compound  space group  system  theory  remark  result
ZrTiS2Se2  No. 6  -  optB88-vdW  doubtful: so small a gap may close between the k-points  computed bandgap 0.01 eV
Hf3TiO8  No. 42  Zr(Hf) (4-fold site), 1 in 6  DFT (PBE)  doubtful: it includes the strain energy of another functional's geometry  substitution energy E_sub -0.08 eV
SiGe  No. 2  B(Si) (next to 1 Ge and 3 Si), 1 in 16  DFT (PBEsol)  -  substitution energy E_sub 0.67 eV
K2SeBr3Cl3  No. 166  -  PBE+D3(BJ)  doubtful  harmonic mean of the directional hole effective masses 1.337 mₑ
CrTaC2  No. 166  -  DFT (PBE)  -  magnetization M 0.43 μ_B/atom
TiSnS4  No. 74  (1 1 0) slab, 5.1 Å film  DFT-LDA  -  computed minimum direct band gap 0.704 eV
Ga3P2As  No. 44  (0 1 0) slab, 11.8 Å film  SCAN  -  electron affinity χ 4.16 eV
Sn3ZnO4  No. 107  isolated sheet, 2 layers  PBE+D3(BJ)  doubtful  electron affinity χ 3.45 eV